Simulation summary

orthorhombic AlIr6Zn5 (#71), +2% strain along the [100] axis, no transverse cell relaxation; r2SCAN+D3(BJ)-ATM; N(E) within ~0.4 eV of EF 0.665 states/eV per atom; E_strain 6.402 meV atom⁻¹; uniaxial stress σ (positive in tension) 7.460 GPa
orthorhombic GePtZr (#62); TASK; N(E) within ~0.4 eV of EF 0.195 states/eV per atom
orthorhombic Al7CoNb2Ti2 (#44); vdW-DF; N(E) within ~0.4 eV of EF 0.629 states/eV per atom; spin polarization ratio near the Fermi energy -3.43 %; largest atomic spin magnetic moment 0.770 μB
monoclinic Nb2O8TiW (#8); PBEsol; N(E) within ~0.4 eV of EF 0.215 states/eV per atom
monoclinic AlNi3Pd3Pt (#15); HSE06; N(E) within ~0.4 eV of EF 0.300 states/eV per atom; spin polarization ratio near the Fermi energy -21.97 %; largest atomic spin magnetic moment 0.950 μB
orthorhombic AgBiSb2Te4 (#65); PBEsol; N(E) within ~0.4 eV of EF 0.436 states/eV per atom
monoclinic NbTa8V5 (#6), -3% uniaxial deformation along [100]; r2SCAN; N(E) within ~0.4 eV of EF 1.372 states/eV per atom; E_strain 4.584 meV atom⁻¹; uniaxial stress σ (positive in tension) -2.812 GPa
tetragonal Co4Si (#87), FM ordering; r2SCAN; N(E) within ~0.4 eV of EF 0.782 states/eV per atom; spin polarization ratio near the Fermi energy -56.38 %; largest atomic spin magnetic moment 1.673 μB
tetragonal CrNi9Sc2 (#123), +0.5% uniaxial deformation along [001]; BEEF-vdW; N(E) within ~0.4 eV of EF 1.009 states/eV per atom; spin polarization ratio near the Fermi energy 33.48 %; largest atomic spin magnetic moment 1.731 μB; E_strain 0.153 meV atom⁻¹; uniaxial stress σ (positive in tension) 0.708 GPa
cubic Cr5MgTe8 (#216); LDA; N(E) within ~0.4 eV of EF 0.323 states/eV per atom; spin polarization ratio near the Fermi energy 68.04 %; largest atomic spin magnetic moment 3.502 μB
cubic B6Ru21Sn2 (#225); PBEsol; N(E) within ~0.4 eV of EF 1.051 states/eV per atom
Sc6P2SbAs3 (Cm); r2SCAN; N(E) within ~0.4 eV of EF 0.150 states/eV per atom
trigonal FeIrNi6 (#164); PBEsol; N(E) within ~0.4 eV of EF 1.255 states/eV per atom; spin polarization ratio near the Fermi energy -38.33 %; largest atomic spin magnetic moment 2.914 μB
orthorhombic Hf3In6Rh4Sc3 (#38); vdW-DF-C09; N(E) within ~0.4 eV of EF 0.564 states/eV per atom
Y6Rh2Al5SnGe4 (Amm2); MS-B86bl; N(E) within ~0.4 eV of EF 0.359 states/eV per atom
trigonal Ge14PbSi (#156), at 3 GPa; LDA; N(E) within ~0.4 eV of EF 0.104 states/eV per atom
trigonal S8Sn2TiV (#164), ε_biax = -1.2% in the (0001) plane; rVV10; N(E) within ~0.4 eV of EF 0.295 states/eV per atom; spin polarization ratio near the Fermi energy 59.57 %; largest atomic spin magnetic moment 1.106 μB; E_strain 2.643 meV atom⁻¹; average in-plane stress (σxx + σyy)/2 (tensile > 0) -1.807 GPa
orthorhombic Al7CoCu4 (#35); SG4; N(E) within ~0.4 eV of EF 0.404 states/eV per atom
cubic Al3Co8Mg4Si (#221); r2SCAN (remark: doubtful); N(E) within ~0.4 eV of EF 0.466 states/eV per atom
trigonal MnNi6Sc4Ti (#164); PBEsol; N(E) within ~0.4 eV of EF 0.885 states/eV per atom; spin polarization ratio near the Fermi energy -8.30 %; largest atomic spin magnetic moment 2.619 μB
Pd3Ni3GeSi5 (P4mm), -3.6% uniaxial strain along [110], other dimensions held; MGGAC; N(E) within ~0.4 eV of EF 0.273 states/eV per atom
HfZr5N6 (P-62m); TM; N(E) within ~0.4 eV of EF 0.583 states/eV per atom
orthorhombic C4CrMo2W (#38); HSE06; N(E) within ~0.4 eV of EF 0.167 states/eV per atom
orthorhombic BPdPt (#43); TM; N(E) within ~0.4 eV of EF 0.270 states/eV per atom
W2MoTiTe8 (P3m1); PBEsol+SOC; N(E) within ~0.4 eV of EF 0.315 states/eV per atom
LaRuMnSi2 (F222); r2SCAN; N(E) within ~0.4 eV of EF 0.560 states/eV per atom; spin polarization ratio near the Fermi energy -4.45 %; largest atomic spin magnetic moment 3.485 μB; energy per atom referenced to the I-4m2 atomic arrangement 35.33 meV atom⁻¹
Mg4Sc6HfZr (I4/mmm), +2% biaxial strain in the (001) plane; HISS; N(E) within ~0.4 eV of EF 0.692 states/eV per atom; E_strain 1.711 meV atom⁻¹; average in-plane stress (σxx + σyy)/2 (tensile > 0) 0.667 GPa
orthorhombic Mo2Si2TiZr (#31), in the unit cell of HfZrMo2Si2; r2SCAN+SOC; N(E) within ~0.4 eV of EF 0.484 states/eV per atom
tetragonal Hf3Ir2Nb3Ru4 (#123), in the unit cell of Hf3Zr3Ru4Ir2; PBEsol; N(E) within ~0.4 eV of EF 1.144 states/eV per atom
trigonal Ba5O14V5 (#164), at 8 GPa; r2SCAN; N(E) within ~0.4 eV of EF 0.263 states/eV per atom; spin polarization ratio near the Fermi energy 94.73 %; largest atomic spin magnetic moment 1.943 μB
Co4RhNiAl6 (Imm2), +0.5% uniaxial strain along [001]; PBEsol; N(E) within ~0.4 eV of EF 0.515 states/eV per atom; spin polarization ratio near the Fermi energy 5.95 %; largest atomic spin magnetic moment 0.188 μB; E_strain 0.232 meV atom⁻¹; uniaxial stress σ (positive in tension) 1.221 GPa
monoclinic Mo4STe9Zr (#8); r2SCAN; N(E) within ~0.4 eV of EF 0.321 states/eV per atom